Calculated properties

r2SCAN+rVV10 predicts that GaI6In2La (R3) has a mean atoms-in-molecules (AIM) basin volume for La of 23.3 Å^3, a mean atoms-in-molecules (AIM) basin volume for In of 34.0 Å^3, a mean atoms-in-molecules (AIM) basin volume for Ga of 24.5 Å^3 and a mean atoms-in-molecules (AIM) basin volume for I of 52.7 Å^3.
DFT (r2SCAN) predicts that BaO8RuV2 (C2/m) has a mean atoms-in-molecules (AIM) basin volume for Ba of 25.5 Å^3, a mean atoms-in-molecules (AIM) basin volume for Ru of 10.3 Å^3, a mean atoms-in-molecules (AIM) basin volume for V of 7.8 Å^3 and a mean atoms-in-molecules (AIM) basin volume for O of 16.1 Å^3.
DFT (r2SCAN) gives La7Ga3 (P63mc) a mean atoms-in-molecules (AIM) basin volume for La of 31.7 Å^3 and a mean atoms-in-molecules (AIM) basin volume for Ga of 35.5 Å^3.
DFT (r2SCAN) predicts that AsNaO5Te (P-1) has a mean atoms-in-molecules (AIM) basin volume for Na of 8.9 Å^3, a mean atoms-in-molecules (AIM) basin volume for As of 7.9 Å^3, a mean atoms-in-molecules (AIM) basin volume for Te of 17.6 Å^3 and a mean atoms-in-molecules (AIM) basin volume for O of 16.2 Å^3.
DFT (r2SCAN) predicts that La2Ir4CuGe3 (P-4m2) has a mean atoms-in-molecules (AIM) basin volume for La of 20.0 Å^3, a mean atoms-in-molecules (AIM) basin volume for Ir of 21.9 Å^3, a mean atoms-in-molecules (AIM) basin volume for Cu of 12.7 Å^3 and a mean atoms-in-molecules (AIM) basin volume for Ge of 14.6 Å^3.
DFT (r2SCAN) gives Ag2BeGeO4 (I-4) a mean atoms-in-molecules (AIM) basin volume for Ag of 17.5 Å^3, a mean atoms-in-molecules (AIM) basin volume for Be of 1.4 Å^3, a mean atoms-in-molecules (AIM) basin volume for Ge of 7.3 Å^3 and a mean atoms-in-molecules (AIM) basin volume for O of 12.6 Å^3.
DFT (r2SCAN) predicts that Ag4La2MgSn3 (P-4m2) has a mean atoms-in-molecules (AIM) basin volume for La of 25.0 Å^3, a mean atoms-in-molecules (AIM) basin volume for Mg of 7.8 Å^3, a mean atoms-in-molecules (AIM) basin volume for Ag of 25.4 Å^3 and a mean atoms-in-molecules (AIM) basin volume for Sn of 27.6 Å^3.
DFT (r2SCAN) predicts that Sr2Pt4Al5 (Fmmm) has a mean atoms-in-molecules (AIM) basin volume for Sr of 20.2 Å^3, a mean atoms-in-molecules (AIM) basin volume for Pt of 36.1 Å^3 and a mean atoms-in-molecules (AIM) basin volume for Al of 8.9 Å^3.
DFT (r2SCAN) predicts that B6LaMn2 (Immm) has a mean atoms-in-molecules (AIM) basin volume for La of 17.7 Å^3, a mean atoms-in-molecules (AIM) basin volume for Mn of 9.0 Å^3 and a mean atoms-in-molecules (AIM) basin volume for B of 8.5 Å^3.
r2SCAN+U predicts that MgNi4O8 (R-3m) has a mean atoms-in-molecules (AIM) basin volume for Mg of 4.8 Å^3, a mean atoms-in-molecules (AIM) basin volume for Ni of 7.2 Å^3 and a mean atoms-in-molecules (AIM) basin volume for O of 12.7 Å^3.
DFT (r2SCAN) predicts that Nb2WMo8 (C2/m) has a mean atoms-in-molecules (AIM) basin volume for Nb of 15.0 Å^3, a mean atoms-in-molecules (AIM) basin volume for W of 16.9 Å^3 and a mean atoms-in-molecules (AIM) basin volume for Mo of 16.2 Å^3.
DFT (r2SCAN) gives Co2P2U (P4/nmm) a mean atoms-in-molecules (AIM) basin volume for U of 18.2 Å^3, a mean atoms-in-molecules (AIM) basin volume for Co of 10.9 Å^3 and a mean atoms-in-molecules (AIM) basin volume for P of 14.8 Å^3.